First-principles data

Formula  System  Functional  Remark  Highest hydrogen mode frequency, harmonic [1/cm]  net charge on H by Bader partitioning [e]
H_i defect in amorphous In-Sn-Zn oxide, cation ratio In:Sn:Zn = 3:1:2  q = -1, H–Sn = 1.80 Å, H–Zn = 2.00 Å, nearest O at 2.46 Å from H  r2SCAN  a learned potential made the glass; this method's wavenumbers just missed their lab check  1580  -0.44
H interstitial in an amorphous In-Ti mixed oxide (In:Ti = 5:1 by moles of metal)  charge state -1, H bonded to two In atoms (1.96 and 2.17 Å), closest O 2.52 Å away from H  r2SCAN  a learned potential made the glass; this method's wavenumbers just missed their lab check  1222  -0.52
H interstitial in an amorphous In-Ta mixed oxide (In:Ta = 5:1 by moles of metal)  charge state -1, H bonded to two In atoms (1.76 and 2.08 Å), closest O 2.42 Å away from H  r2SCAN  a learned potential made the glass; this method's wavenumbers just missed their lab check  1753  -0.43
single H trapped at an O vacancy in amorphous In–Sn–O with an In:Sn cation ratio of 5:1  charge state -1, H bonded to two In atoms (1.91 and 1.96 Å), closest O 2.56 Å away from H  r2SCAN  a learned potential made the glass; this method's wavenumbers just missed their lab check  1446  -0.50